Simulation summary

crystal, case, functional, result
atomic N adsorbed on bare α-Al2O3(1-102), coverage 0.82 per nm², r²SCAN+rVV10, "shortest interfacial N-Al bond, adsorbate N to substrate Al 1.91 Å; shortest interfacial N-O bond, adsorbate N to substrate O 1.47 Å"
CH3N(CH3)CH2CH2N adsorbed on Al-terminated Ni2Al3(10-11), -, rev-vdW-DF2, nearest-neighbour N_ads–Al_surf distance 1.94 Å; longest intra-adsorbate C-N bond length 1.49 Å; adsorbate C–C bond length 1.52 Å
NO on Al-terminated NiAl(100), -, rev-vdW-DF2, nearest-neighbour N_ads–Al_surf distance 1.90 Å; nearest-neighbour O_ads–Al_surf distance 1.91 Å; d(N–O) in the adsorbate 1.58 Å